First-principles data

r2SCAN+rVV10 predicts that the reaction Si-O + HBr → Si-Br + H-O of one molecule with one Si-O bond in a-Si4O5N2 (for one 1.62 Å Si–O bond selected for low transition-state energy, attacked Si coordinated by 2 O and 2 N, leaving O by 2 Si, Si–O–Si angle 132°) (remark: a learned potential made the glass) has a ΔE_ZPE (free gas + empty glass → pre-reactive complex) of 0.04 eV. r2SCAN+rVV10 gives the reaction Ge-S + HCl → Ge-Cl + H-S of one molecule with one Ge-S bond in a-GeS2 (for cleavage of one 2.35 Å bond selected for a low transition-state energy, where the attacked Ge has 2 S neighbors and the departing S has 2 Ge neighbors, with an Ge–S–Ge angle of 83°) (remark: a learned potential made the glass) a ΔE_ZPE (free gas + empty glass → pre-reactive complex) of 0.04 eV. r2SCAN+rVV10 gives the reaction P-O + HBr → P-Br + H-O of one molecule with one P-O bond in borophosphosilicate glass with three B and two P to 14 Si (modelled as Si28B6P4O75) (at one 1.58 Å bond picked for a low transition state and for a low product, with the attacked P bonded to 4 O, and the leaving O to 1 P and 1 Si at an angle of 137° to the bond) (remark: the glass is a bond-switching model) a ΔE_ZPE (free gas + empty glass → pre-reactive complex) of 0.05 eV and a reaction-energy zero-point correction ΔZPE (free gas and pristine glass as reference) of 0.15 eV. r2SCAN+rVV10 predicts that the reaction Se-Se + H2 → Se-H + H-Se of one molecule with one Se-Se bond in a-As2Se3 (at a single 2.37 Å bond chosen to give a low transition state, with the attacked Se bonded to 1 Se and 1 As and the departing Se bonded to 1 Se and 1 As at 86° to the bond) (remark: a learned potential made the glass) has a ΔE_ZPE (free gas + empty glass → pre-reactive complex) of 0.07 eV and a reaction-energy zero-point correction ΔZPE (free gas and pristine glass as reference) of 0.13 eV.